First-principles data

[EAM (force field)] Mg3Cu5 (C222), +2% uniaxial strain parallel to [001] (remark: doubtful: it relaxed to a cell whose proportions differ from the given one's by over 8%): energy relative to the unstrained cell = 0.715 meV/atom, uniaxial stress, positive in tension = 0.605 GPa
[PET-OMAD-S (machine-learned potential)] ZrGe3Si2N8 (C2), +1.5% biaxial strain in the (001) plane: energy relative to the unstrained cell = 5.082 meV/atom, mean in-plane stress, positive in tension = 4.771 GPa
[EAM (force field)] TiTa3Co8 (P-4m2), biaxial ε∥ = -2%, (001) plane: energy relative to the unstrained cell = 8.204 meV/atom, mean in-plane stress, positive in tension = -5.169 GPa
[PET-OMAD-S (machine-learned potential)] w-BN (P63mc), +1.2% uniaxial strain parallel to [1-100]: energy relative to the unstrained cell = 2.156 meV/atom, uniaxial stress, positive in tension = 9.879 GPa